DFT results

Task: estimate the revPBE result for Cs1 Gd1 Hg1 Se3 (space group Cmcm, orthorhombic) (remark: in its own antiferromagnetic order).
Answer: magnetic moment 0.00 μB/atom

Q: What does MS2 give for CuAl2-type Zr2Ni?
A: The magnetic moment is 0.00 μB/atom.

Q: What does B3LYP give for rock-salt GdN?
A: The magnetic moment is 3.50 μB/atom.
Experimentally, it has a saturation moment per atom of 3.5 μB.

Task: estimate the rVV10 result for gamma-Ni.
Answer: magnetic moment 0.62 μB/atom
As measured, it has a saturation moment per atom of 0.604 μB (fcc, 0 K).